First-principles data

platinum indium silicide (Pt5InSi) [P4/mmm], point defect Sb(Si), site fraction 1/4
functional: PBEsol
remark: doubtful
density of states within about 0.4 eV of the Fermi level: 0.333 states/eV per atom